| Crystal | System | Theory | Remark | Integrated IR absorption intensity per cell, polarised along the surface normal [km/mol] |
|---|---|---|---|---|
| amorphous SiO2 surface carrying 4.1 × 10¹⁴ OH/cm² | band of the O-H stretch of hydrogen-bonded OH bonded to Si (the 3rd highest in wavenumber of 3 such; one mode per cell) at the reacting site after the step O-H* + SiMe3(OMe) → O-SiMe2(OMe)* + CH4, supercell cross-section 1.5 nm² | PBEsol | not checked against measurements; one small patch, and a learned potential made the glass; the product may have lower forms | 120 |